First-principles data

Compound  Method  Remark  Result
Li3TaO4(001) on hexagonal MoTe2(0001)  r2SCAN+rVV10 with HSE06 band edges  -  valence band offset of Li3TaO4 with respect to MoTe2 -2.27 eV; conduction band offset of Li3TaO4 with respect to MoTe2 2.68 eV
CuSbS2(001) on SrS(100)  r2SCAN+rVV10 with HSE06 band edges  -  valence band offset of CuSbS2 with respect to SrS 0.276 eV; conduction band offset of CuSbS2 with respect to SrS -1.50 eV
PbS(111) on Cu2HgSiS4(010)  r2SCAN+rVV10 with HSE06 band edges  -  valence band offset of PbS with respect to Cu2HgSiS4 1.55 eV; conduction band offset of PbS with respect to Cu2HgSiS4 0.357 eV
BaAu2P4(001) on cubic ZnS(110)  r2SCAN+rVV10 with HSE06 band edges  -  valence band offset of BaAu2P4 with respect to ZnS 1.14 eV; conduction band offset of BaAu2P4 with respect to ZnS -1.50 eV
BaAu2O4(101) on MgAl2Se4(0001)  r2SCAN+rVV10 with HSE06 band edges  -  valence band offset of BaAu2O4 with respect to MgAl2Se4 -0.964 eV; conduction band offset of BaAu2O4 with respect to MgAl2Se4 0.0825 eV
P-4m2 InGaAs2(100) [zincblende (110)] on P213 FeSi(100)  r2SCAN+rVV10 with HSE06 band edges  -  valence band offset of InGaAs2 with respect to FeSi -0.190 eV; conduction band offset of InGaAs2 with respect to FeSi -1.09 eV
P-6m2 GaSe(0001) on P63/mmc MoSe2(0001)  r2SCAN+rVV10 with HSE06 band edges  -  valence band offset of GaSe with respect to MoSe2 -0.0965 eV; conduction band offset of GaSe with respect to MoSe2 0.283 eV
LiCl(100) on CuGaS2(110)  r2SCAN+rVV10 with HSE06 band edges  -  valence band offset of LiCl with respect to CuGaS2 -2.69 eV; conduction band offset of LiCl with respect to CuGaS2 3.02 eV
F-43m BN(110) on Pna21 CdP2(110), fit 3  r2SCAN+rVV10 with HSE06 band edges  -  valence band offset of BN with respect to CdP2 -2.59 eV; conduction band offset of BN with respect to CdP2 1.08 eV
Fm-3m Rb2Se(111) on Pnma LaGaO3(110)  r2SCAN+rVV10 with HSE06 band edges  -  valence band offset of Rb2Se with respect to LaGaO3 3.04 eV; conduction band offset of Rb2Se with respect to LaGaO3 0.169 eV
CuInS2(103) on Ca3V2O8(201)  r2SCAN+rVV10 with HSE06 band edges  -  valence band offset of CuInS2 with respect to Ca3V2O8 3.00 eV; conduction band offset of CuInS2 with respect to Ca3V2O8 -0.818 eV
TlBr(110) on LaNbO4(010)  r2SCAN+rVV10 with HSE06 band edges  -  valence band offset of TlBr with respect to LaNbO4 1.93 eV; conduction band offset of TlBr with respect to LaNbO4 -1.48 eV
CaIr2P2(10-10) on TiP2S6(110)  r2SCAN+rVV10 with HSE06 band edges  -  valence band offset of CaIr2P2 with respect to TiP2S6 0.766 eV; conduction band offset of CaIr2P2 with respect to TiP2S6 -0.888 eV
F-43m AlP(110) on I-42d CuInS2(110)  r2SCAN+rVV10 with HSE06 band edges  -  valence band offset of AlP with respect to CuInS2 -0.424 eV; conduction band offset of AlP with respect to CuInS2 0.653 eV
Fm-3m TmN(100) on Pmn21 Cu2HgSiSe4(110)  r2SCAN+rVV10 with HSE06 band edges  4f levels left out  valence band offset of TmN with respect to Cu2HgSiSe4 -0.134 eV; conduction band offset of TmN with respect to Cu2HgSiSe4 -0.239 eV
P-4m2 AlInAs2(001) [zincblende (100)] on I-42m Cu2CdGeSe4(001)  r2SCAN+rVV10 with HSE06 band edges  -  valence band offset of AlInAs2 with respect to Cu2CdGeSe4 0.813 eV; conduction band offset of AlInAs2 with respect to Cu2CdGeSe4 1.38 eV
Li2O(111) on ZnSnF6(01-12)  r2SCAN+rVV10 with HSE06 band edges  -  valence band offset of Li2O with respect to ZnSnF6 5.41 eV; conduction band offset of Li2O with respect to ZnSnF6 5.76 eV
SrO(100) on Ba4As2O(001), lattice match 2  r2SCAN+rVV10 with HSE06 band edges  -  valence band offset of SrO with respect to Ba4As2O -2.27 eV; conduction band offset of SrO with respect to Ba4As2O 1.38 eV
MgTe2O5(110) on PbS(110), lattice match 2  r2SCAN+rVV10 with HSE06 band edges  -  valence band offset of MgTe2O5 with respect to PbS -1.00 eV; conduction band offset of MgTe2O5 with respect to PbS 1.82 eV
ThOS(001) on ZnIn2Se4(100)  r2SCAN+rVV10 with HSE06 band edges  -  valence band offset of ThOS with respect to ZnIn2Se4 -0.372 eV; conduction band offset of ThOS with respect to ZnIn2Se4 -0.340 eV
RbCl(110) on InP(110)  r2SCAN+rVV10 with HSE06 band edges  -  valence band offset of RbCl with respect to InP -3.01 eV; conduction band offset of RbCl with respect to InP 1.90 eV
ZnGeAs2(110) on SrN2O6(110)  r2SCAN+rVV10 with HSE06 band edges  -  valence band offset of ZnGeAs2 with respect to SrN2O6 4.47 eV; conduction band offset of ZnGeAs2 with respect to SrN2O6 -0.291 eV
NaF(100) on CaTe(100), lattice match 2  r2SCAN+rVV10 with HSE06 band edges  -  valence band offset of NaF with respect to CaTe -5.65 eV; conduction band offset of NaF with respect to CaTe 1.16 eV
P4/nmm BiOBr(001) on Pm-3m PbTiO3(100), fit 2  r2SCAN+rVV10 with HSE06 band edges  -  valence band offset of BiOBr with respect to PbTiO3 -1.59 eV; conduction band offset of BiOBr with respect to PbTiO3 -1.50 eV